DFT results

monoclinic Cu₂IrO₅ (C2/c, #15) by r2SCAN meta-GGA -> magnetization M 0.00 μB/atom
Sr7Ir4O19 (P-1) by r2SCAN meta-GGA -> magnetization M 0.00 μB/atom
orthorhombic Ba₂LaTi₃O₉ (Cmmm, #65) by r2SCAN+U -> magnetization M 0.07 μB/atom
trigonal PbPuTiO₆ (P-31c, #163) by r2SCAN meta-GGA -> magnetization M 0.22 μB/atom
Ag3PuBr8 (R-3m) by r2SCAN+rVV10 -> magnetization M 0.25 μB/atom
hexagonal PuGa₂ (P6/mmm, #191) by r2SCAN meta-GGA -> magnetization M 1.93 μB/atom
tetragonal MnFeTe₂ (P-4m2, #115) by r2SCAN+rVV10 -> magnetization M 0.00 μB/atom
orthorhombic K₂MoOCl₅ (Pnma, #62) by r2SCAN+rVV10 -> magnetization M 0.00 μB/atom
monoclinic Y₆C₂N (C2/m, #12) by r2SCAN+rVV10 -> magnetization M 0.11 μB/atom
hexagonal NiNb₃S₆ (P6₃22, #182) by r2SCAN meta-GGA -> magnetization M 0.00 μB/atom
monoclinic TaVTe₄ (P2/m, #10) by r2SCAN+rVV10 -> magnetization M 0.00 μB/atom
tetragonal ScFe₄P₂ (P4₂/mnm, #136) by r2SCAN meta-GGA -> magnetization M 1.43 μB/atom
triclinic C₁₀H₈CoN₆O₄S₂ (P-1, #2) by r2SCAN+rVV10 -> magnetization M 0.00 μB/atom
hocartite (Ag₂FeSnS₄) by r2SCAN meta-GGA -> magnetization M 0.00 μB/atom
triclinic BaCoS₂ (P-1, #2) by r2SCAN meta-GGA -> magnetization M 0.00 μB/atom
monoclinic CuSeO₄ (P2₁/m, #11) by r2SCAN meta-GGA -> magnetization M 0.00 μB/atom